Relaxed structures from a DFT study of atomic H adsorbed on Si-terminated NbSi2(10-12) precovered with 5.2 Cl per nm²

They can include metastable forms and reference structures, such as a clean host or a free molecule. Learned potentials proposed many of the starting structures, and made any amorphous part.

A slab (Cl8HNb27Si60), relaxed in rev-vdW-DF2 with the first 45 atoms held:
96
Lattice="14.3393 0 0 -4.658 10.7008 0 0 0 22.5" pbc="T T F"
Si 10.837 1.617 6
Si 6.56 2.243 6.037
Si -0.275 5.184 6
Si 9.787 5.81 6.037
Si 2.952 8.751 6
Si -1.325 9.377 6.037
Si 13.782 0.504 6.487
Si 2.67 4.071 6.487
Si 5.897 7.638 6.487
Nb 8.364 0.541 6.881
Si 4.105 1.081 6.863
Nb 11.592 4.108 6.881
Si 7.332 4.648 6.863
Nb 0.479 7.674 6.881
Si 10.559 8.215 6.863
Nb 0.284 2.986 7.313
Nb 3.511 6.553 7.313
Nb 6.738 10.12 7.313
Nb 1.702 0.082 7.744
Nb 4.929 3.648 7.744
Nb 8.156 7.215 7.744
Si 9.119 3.031 7.763
Si -1.993 6.598 7.763
Si 1.234 10.165 7.763
Si 12.238 1.901 8.138
Si 1.126 5.468 8.138
Si 4.353 9.035 8.138
Si 6.803 2.023 8.588
Si 2.526 2.649 8.626
Si 10.03 5.59 8.588
Si 5.753 6.216 8.626
Si -1.082 9.157 8.588
Si 8.981 9.783 8.626
Si 9.748 0.911 9.076
Si -1.364 4.478 9.076
Si 1.863 8.045 9.076
Nb 4.331 0.947 9.47
Si 0.071 1.487 9.451
Nb 7.558 4.514 9.47
Si 3.298 5.054 9.451
Nb 10.785 8.081 9.47
Si 6.525 8.621 9.451
Nb 10.589 3.393 9.901
Nb -0.523 6.96 9.901
Nb 2.704 10.526 9.901
Nb 12.01 0.505 10.295
Si 5.096 3.435 10.321
Nb 0.9 4.067 10.284
Si 8.324 7.003 10.321
Nb 4.122 7.627 10.287
Si -2.794 10.569 10.325
Si 8.225 2.293 10.709
Si 11.449 5.856 10.704
Si 0.335 9.433 10.704
Si 1.728 6.632 11.139
Si 4.945 10.194 11.144
Si 2.691 2.422 11.246
Si 12.842 3.09 11.173
Si 5.921 5.986 11.239
Si 9.159 9.556 11.233
Si 5.722 1.326 11.739
Si 8.943 4.902 11.737
Si -2.157 8.471 11.74
Nb 0.267 1.401 12.006
Nb 3.507 4.963 11.99
Nb 6.729 8.517 12.001
Si -0.631 5.423 12.108
Si 10.491 1.846 12.193
Si 2.587 8.989 12.165
Nb 3.353 0.221 12.431
Nb 6.579 3.79 12.426
Nb 9.809 7.352 12.429
Nb 0.111 7.93 12.825
Si 12.231 0.206 12.893
Nb 7.977 0.828 12.866
Si 1.161 3.867 12.903
Nb 11.23 4.391 12.868
Si 4.325 7.381 12.925
Si 4.212 2.779 13.128
Si 7.448 6.339 13.126
Si -3.664 9.914 13.131
Si 8.89 3.132 13.48
Si -2.197 6.697 13.474
Si 5.029 9.754 13.549
Si 1.008 10.233 13.487
Si 12.911 2.457 13.718
Si 1.968 6.284 13.736
H -1.736 4.065 14.119
Cl 3.373 1.577 14.759
Cl 6.585 5.144 14.757
Cl 9.85 8.695 14.763
Cl 6.689 0.482 15.159
Cl 9.917 4.07 15.15
Cl -1.116 7.531 15.162
Cl 13.115 2.035 15.776
Cl 2.302 5.875 15.787

A slab (Cl8HNb27Si60), relaxed in rev-vdW-DF2 with the first 45 atoms held:
96
Lattice="14.3393 0 0 -4.658 10.7008 0 0 0 22.5" pbc="T T F"
Si 10.837 1.617 6
Si 6.56 2.243 6.037
Si -0.275 5.184 6
Si 9.787 5.81 6.037
Si 2.952 8.751 6
Si -1.325 9.377 6.037
Si 13.782 0.504 6.487
Si 2.67 4.071 6.487
Si 5.897 7.638 6.487
Nb 8.364 0.541 6.881
Si 4.105 1.081 6.863
Nb 11.592 4.108 6.881
Si 7.332 4.648 6.863
Nb 0.479 7.674 6.881
Si 10.559 8.215 6.863
Nb 0.284 2.986 7.313
Nb 3.511 6.553 7.313
Nb 6.738 10.12 7.313
Nb 1.702 0.082 7.744
Nb 4.929 3.648 7.744
Nb 8.156 7.215 7.744
Si 9.119 3.031 7.763
Si -1.993 6.598 7.763
Si 1.234 10.165 7.763
Si 12.238 1.901 8.138
Si 1.126 5.468 8.138
Si 4.353 9.035 8.138
Si 6.803 2.023 8.588
Si 2.526 2.649 8.626
Si 10.03 5.59 8.588
Si 5.753 6.216 8.626
Si -1.082 9.157 8.588
Si 8.981 9.783 8.626
Si 9.748 0.911 9.076
Si -1.364 4.478 9.076
Si 1.863 8.045 9.076
Nb 4.331 0.947 9.47
Si 0.071 1.487 9.451
Nb 7.558 4.514 9.47
Si 3.298 5.054 9.451
Nb 10.785 8.081 9.47
Si 6.525 8.621 9.451
Nb 10.589 3.393 9.901
Nb -0.523 6.96 9.901
Nb 2.704 10.526 9.901
Nb 12.012 0.5 10.285
Si 5.094 3.433 10.329
Nb 0.901 4.07 10.29
Si 8.319 7.001 10.331
Nb 4.124 7.633 10.29
Si -2.792 10.568 10.33
Si 8.221 2.296 10.701
Si 11.447 5.863 10.702
Si 0.337 9.433 10.7
Si 12.838 3.069 11.141
Si 4.952 10.2 11.141
Si 2.691 2.418 11.249
Si 5.918 5.984 11.248
Si 1.732 6.641 11.153
Si 9.143 9.551 11.247
Si 5.723 1.321 11.754
Si 8.95 4.889 11.754
Si -2.166 8.457 11.755
Nb 0.268 1.388 12.002
Nb 3.499 4.949 11.991
Nb 6.719 8.518 12.004
Si 10.469 1.845 12.168
Si -0.646 5.411 12.169
Si 2.583 8.977 12.169
Nb 3.354 0.215 12.44
Nb 6.584 3.78 12.439
Nb 9.807 7.348 12.443
Nb 7.998 0.806 12.826
Nb 11.226 4.374 12.827
Nb 0.11 7.943 12.819
Si 12.264 0.34 12.904
Si 1.155 3.92 12.911
Si 4.362 7.456 12.917
Si 4.219 2.771 13.126
Si 7.442 6.337 13.129
Si -3.67 9.907 13.129
Si 8.918 3.1 13.498
Si -2.195 6.671 13.497
Si 1.033 10.231 13.496
Si -1.138 2.879 13.745
Si 5.323 10.022 13.746
Si 2.078 6.41 13.757
Cl 3.389 1.563 14.764
Cl 6.616 5.13 14.767
Cl 9.836 8.705 14.765
Cl 6.784 0.397 15.16
Cl 10.012 3.969 15.161
H 2.288 6.055 15.212
Cl -1.1 7.538 15.164
Cl -0.821 2.417 15.785
Cl 5.646 9.567 15.787

A slab (Cl8HNb27Si60), relaxed in rev-vdW-DF2 with the first 45 atoms held:
96
Lattice="14.3393 0 0 -4.658 10.7008 0 0 0 22.5" pbc="T T F"
Si 10.837 1.617 6
Si 6.56 2.243 6.037
Si -0.275 5.184 6
Si 9.787 5.81 6.037
Si 2.952 8.751 6
Si -1.325 9.377 6.037
Si 13.782 0.504 6.487
Si 2.67 4.071 6.487
Si 5.897 7.638 6.487
Nb 8.364 0.541 6.881
Si 4.105 1.081 6.863
Nb 11.592 4.108 6.881
Si 7.332 4.648 6.863
Nb 0.479 7.674 6.881
Si 10.559 8.215 6.863
Nb 0.284 2.986 7.313
Nb 3.511 6.553 7.313
Nb 6.738 10.12 7.313
Nb 1.702 0.082 7.744
Nb 4.929 3.648 7.744
Nb 8.156 7.215 7.744
Si 9.119 3.031 7.763
Si -1.993 6.598 7.763
Si 1.234 10.165 7.763
Si 12.238 1.901 8.138
Si 1.126 5.468 8.138
Si 4.353 9.035 8.138
Si 6.803 2.023 8.588
Si 2.526 2.649 8.626
Si 10.03 5.59 8.588
Si 5.753 6.216 8.626
Si -1.082 9.157 8.588
Si 8.981 9.783 8.626
Si 9.748 0.911 9.076
Si -1.364 4.478 9.076
Si 1.863 8.045 9.076
Nb 4.331 0.947 9.47
Si 0.071 1.487 9.451
Nb 7.558 4.514 9.47
Si 3.298 5.054 9.451
Nb 10.785 8.081 9.47
Si 6.525 8.621 9.451
Nb 10.589 3.393 9.901
Nb -0.523 6.96 9.901
Nb 2.704 10.526 9.901
Nb 12.006 0.498 10.298
Si 5.096 3.432 10.321
Nb 0.898 4.058 10.301
Si 8.33 7.005 10.324
Nb 4.123 7.629 10.284
Si -2.798 10.565 10.33
Si 8.212 2.303 10.7
Si 11.444 5.861 10.709
Si 0.335 9.435 10.698
Si 1.724 6.641 11.144
Si 4.954 10.2 11.142
Si 2.712 2.415 11.216
Si 12.834 3.094 11.185
Si 5.938 5.986 11.226
Si 9.16 9.569 11.242
Si 5.734 1.322 11.743
Si 8.949 4.901 11.742
Si -2.159 8.465 11.746
Nb 0.286 1.409 12.009
Nb 3.532 4.973 11.985
Nb 6.722 8.521 11.997
Si 10.454 1.855 12.137
Si -0.663 5.4 12.188
Si 2.578 8.978 12.152
Nb 3.361 0.218 12.431
Nb 6.579 3.788 12.428
Nb 9.805 7.362 12.436
Nb 7.999 0.8 12.825
Nb 0.118 7.951 12.823
Si 1.272 4.102 12.89
Nb 11.19 4.393 12.869
Si 4.372 7.445 12.894
Si 12.201 0.129 12.951
Si 4.225 2.774 13.11
Si 7.437 6.348 13.133
Si -3.657 9.923 13.133
Si 8.879 3.102 13.482
Si -2.199 6.697 13.493
Si 1.03 10.244 13.49
Si 12.624 2.376 13.556
H 0.876 2.689 13.551
Si 5.094 9.782 13.743
Si 2.142 6.514 13.765
Cl 3.396 1.584 14.758
Cl 6.566 5.146 14.75
Cl 9.855 8.703 14.771
Cl 6.766 0.417 15.159
Cl 9.888 4.065 15.155
Cl -1.096 7.553 15.157
Cl 2.484 6.06 15.802
Cl 5.443 9.371 15.79

A slab (Cl8HNb27Si60), relaxed in rev-vdW-DF2 with the first 45 atoms held:
96
Lattice="14.3393 0 0 -4.658 10.7008 0 0 0 22.5" pbc="T T F"
Si 10.837 1.617 6
Si 6.56 2.243 6.037
Si -0.275 5.184 6
Si 9.787 5.81 6.037
Si 2.952 8.751 6
Si -1.325 9.377 6.037
Si 13.782 0.504 6.487
Si 2.67 4.071 6.487
Si 5.897 7.638 6.487
Nb 8.364 0.541 6.881
Si 4.105 1.081 6.863
Nb 11.592 4.108 6.881
Si 7.332 4.648 6.863
Nb 0.479 7.674 6.881
Si 10.559 8.215 6.863
Nb 0.284 2.986 7.313
Nb 3.511 6.553 7.313
Nb 6.738 10.12 7.313
Nb 1.702 0.082 7.744
Nb 4.929 3.648 7.744
Nb 8.156 7.215 7.744
Si 9.119 3.031 7.763
Si -1.993 6.598 7.763
Si 1.234 10.165 7.763
Si 12.238 1.901 8.138
Si 1.126 5.468 8.138
Si 4.353 9.035 8.138
Si 6.803 2.023 8.588
Si 2.526 2.649 8.626
Si 10.03 5.59 8.588
Si 5.753 6.216 8.626
Si -1.082 9.157 8.588
Si 8.981 9.783 8.626
Si 9.748 0.911 9.076
Si -1.364 4.478 9.076
Si 1.863 8.045 9.076
Nb 4.331 0.947 9.47
Si 0.071 1.487 9.451
Nb 7.558 4.514 9.47
Si 3.298 5.054 9.451
Nb 10.785 8.081 9.47
Si 6.525 8.621 9.451
Nb 10.589 3.393 9.901
Nb -0.523 6.96 9.901
Nb 2.704 10.526 9.901
Nb 12.013 0.492 10.296
Si 5.102 3.436 10.324
Nb 0.893 4.054 10.283
Si 8.312 6.994 10.332
Nb 4.122 7.641 10.303
Si -2.784 10.569 10.321
Si 8.216 2.303 10.701
Si 11.443 5.867 10.699
Si 0.337 9.426 10.706
Si 12.835 3.074 11.147
Si 1.717 6.623 11.143
Si 2.712 2.419 11.229
Si 5.934 5.995 11.24
Si 9.165 9.548 11.212
Si 4.967 10.236 11.175
Si 5.731 1.334 11.736
Si -2.156 8.455 11.73
Si 8.949 4.895 11.755
Nb 0.306 1.406 11.984
Nb 3.499 4.948 12.005
Nb 6.732 8.543 12.006
Si 10.447 1.826 12.19
Si -0.644 5.423 12.153
Si 2.566 8.971 12.155
Nb 3.353 0.22 12.433
Nb 6.582 3.793 12.437
Nb 9.81 7.354 12.427
Nb 7.97 0.805 12.818
Nb 11.228 4.38 12.827
Si 12.376 0.527 12.882
Si 1.115 3.828 12.911
Si 4.353 7.3 12.912
Nb 0.09 7.957 12.866
Si 4.228 2.769 13.125
Si 7.448 6.36 13.136
Si -3.665 9.91 13.112
Si 8.913 3.096 13.492
Si 1.806 6.196 13.549
Si -2.221 6.671 13.488
H 7.315 9.817 13.536
Si 1.009 10.264 13.484
Si 4.774 9.493 13.723
Si -1.151 2.88 13.771
Cl 9.818 8.726 14.749
Cl 3.359 1.578 14.758
Cl 6.634 5.131 14.768
Cl 6.733 0.456 15.154
Cl 10.01 3.955 15.155
Cl -1.2 7.631 15.158
Cl -0.786 2.426 15.808
Cl 5.3 9.326 15.765

A slab (Cl8HNb27Si60), relaxed in rev-vdW-DF2 with the first 45 atoms held:
96
Lattice="14.3393 0 0 -4.658 10.7008 0 0 0 22.5" pbc="T T F"
Si 10.837 1.617 6
Si 6.56 2.243 6.037
Si -0.275 5.184 6
Si 9.787 5.81 6.037
Si 2.952 8.751 6
Si -1.325 9.377 6.037
Si 13.782 0.504 6.487
Si 2.67 4.071 6.487
Si 5.897 7.638 6.487
Nb 8.364 0.541 6.881
Si 4.105 1.081 6.863
Nb 11.592 4.108 6.881
Si 7.332 4.648 6.863
Nb 0.479 7.674 6.881
Si 10.559 8.215 6.863
Nb 0.284 2.986 7.313
Nb 3.511 6.553 7.313
Nb 6.738 10.12 7.313
Nb 1.702 0.082 7.744
Nb 4.929 3.648 7.744
Nb 8.156 7.215 7.744
Si 9.119 3.031 7.763
Si -1.993 6.598 7.763
Si 1.234 10.165 7.763
Si 12.238 1.901 8.138
Si 1.126 5.468 8.138
Si 4.353 9.035 8.138
Si 6.803 2.023 8.588
Si 2.526 2.649 8.626
Si 10.03 5.59 8.588
Si 5.753 6.216 8.626
Si -1.082 9.157 8.588
Si 8.981 9.783 8.626
Si 9.748 0.911 9.076
Si -1.364 4.478 9.076
Si 1.863 8.045 9.076
Nb 4.331 0.947 9.47
Si 0.071 1.487 9.451
Nb 7.558 4.514 9.47
Si 3.298 5.054 9.451
Nb 10.785 8.081 9.47
Si 6.525 8.621 9.451
Nb 10.589 3.393 9.901
Nb -0.523 6.96 9.901
Nb 2.704 10.526 9.901
Nb 12.008 0.507 10.299
Si 5.101 3.432 10.32
Nb 0.897 4.05 10.294
Si 8.326 7.002 10.325
Nb 4.125 7.631 10.285
Si -2.795 10.566 10.329
Si 8.218 2.301 10.7
Si 11.442 5.868 10.703
Si 0.339 9.426 10.703
Si 1.711 6.617 11.136
Si 4.954 10.2 11.136
Si 2.716 2.414 11.21
Si 12.85 3.101 11.175
Si 5.937 5.981 11.227
Si 9.156 9.566 11.243
Si 5.737 1.322 11.735
Si 8.949 4.899 11.745
Si -2.172 8.462 11.738
Nb 0.28 1.411 12.009
Nb 3.533 4.968 11.993
Nb 6.718 8.519 11.998
Si 10.445 1.833 12.149
Si -0.654 5.401 12.211
Si 2.594 8.987 12.165
Nb 3.358 0.219 12.43
Nb 6.58 3.783 12.434
Nb 9.801 7.362 12.435
Nb 8.001 0.805 12.822
Nb 11.195 4.369 12.822
Si 12.211 0.183 12.908
Si 1.261 4.053 12.886
Si 4.404 7.461 12.899
Nb 0.085 7.975 12.863
Si 4.232 2.766 13.109
Si 7.441 6.342 13.129
Si -3.667 9.928 13.138
H 0.89 2.636 13.549
Si 8.898 3.109 13.483
Si -2.223 6.662 13.488
Si 1.029 10.264 13.491
Si 2.086 6.522 13.558
Si 12.668 2.38 13.724
Si 5.166 9.855 13.741
Cl 3.387 1.581 14.757
Cl 6.596 5.138 14.761
Cl 9.821 8.709 14.758
Cl 6.767 0.446 15.159
Cl 9.961 3.994 15.157
Cl -1.184 7.607 15.152
Cl 13.201 2.194 15.764
Cl 5.515 9.444 15.788

A slab (Cl8Nb27Si60), relaxed in rev-vdW-DF2 with the first 45 atoms held:
95
Lattice="14.3393 0 0 -4.658 10.7008 0 0 0 22.5" pbc="T T F"
Si 10.837 1.617 6
Si 6.56 2.243 6.037
Si -0.275 5.184 6
Si 9.787 5.81 6.037
Si 2.952 8.751 6
Si -1.325 9.377 6.037
Si 13.782 0.504 6.487
Si 2.67 4.071 6.487
Si 5.897 7.638 6.487
Nb 8.364 0.541 6.881
Si 4.105 1.081 6.863
Nb 11.592 4.108 6.881
Si 7.332 4.648 6.863
Nb 0.479 7.674 6.881
Si 10.559 8.215 6.863
Nb 0.284 2.986 7.313
Nb 3.511 6.553 7.313
Nb 6.738 10.12 7.313
Nb 1.702 0.082 7.744
Nb 4.929 3.648 7.744
Nb 8.156 7.215 7.744
Si 9.119 3.031 7.763
Si -1.993 6.598 7.763
Si 1.234 10.165 7.763
Si 12.238 1.901 8.138
Si 1.126 5.468 8.138
Si 4.353 9.035 8.138
Si 6.803 2.023 8.588
Si 2.526 2.649 8.626
Si 10.03 5.59 8.588
Si 5.753 6.216 8.626
Si -1.082 9.157 8.588
Si 8.981 9.783 8.626
Si 9.748 0.911 9.076
Si -1.364 4.478 9.076
Si 1.863 8.045 9.076
Nb 4.331 0.947 9.47
Si 0.071 1.487 9.451
Nb 7.558 4.514 9.47
Si 3.298 5.054 9.451
Nb 10.785 8.081 9.47
Si 6.525 8.621 9.451
Nb 10.589 3.393 9.901
Nb -0.523 6.96 9.901
Nb 2.704 10.526 9.901
Nb 12.012 0.501 10.288
Si 5.097 3.434 10.325
Nb 0.896 4.061 10.286
Si 8.32 7.001 10.325
Nb 4.127 7.637 10.289
Si -2.788 10.571 10.326
Si 8.222 2.299 10.7
Si 11.446 5.865 10.702
Si 0.341 9.424 10.708
Si 12.839 3.068 11.141
Si 1.719 6.626 11.138
Si 4.953 10.202 11.14
Si 2.695 2.421 11.245
Si 5.918 5.984 11.243
Si 9.146 9.552 11.243
Si 5.729 1.325 11.743
Si -2.167 8.459 11.736
Si 8.952 4.889 11.75
Nb 0.272 1.391 12
Nb 3.501 4.953 12.005
Nb 6.726 8.523 11.996
Si 10.47 1.845 12.165
Si -0.636 5.424 12.174
Si 2.602 8.981 12.182
Nb 3.354 0.219 12.437
Nb 6.585 3.782 12.435
Nb 9.805 7.352 12.434
Nb 8 0.813 12.823
Nb 11.224 4.373 12.826
Si 12.264 0.331 12.903
Si 1.116 3.85 12.917
Si 4.401 7.464 12.911
Nb 0.084 7.966 12.868
Si 4.231 2.767 13.123
Si 7.444 6.337 13.122
Si -3.671 9.909 13.129
Si 8.918 3.105 13.494
Si -2.22 6.667 13.489
Si 1.035 10.26 13.492
Si 1.944 6.343 13.55
Si 13.12 2.789 13.744
Si 5.323 10.017 13.741
Cl 3.391 1.571 14.766
Cl 6.627 5.131 14.767
Cl 9.806 8.712 14.755
Cl 6.78 0.434 15.159
Cl 10.005 3.972 15.16
Cl -1.199 7.627 15.156
Cl -0.898 2.334 15.788
Cl 5.63 9.546 15.781
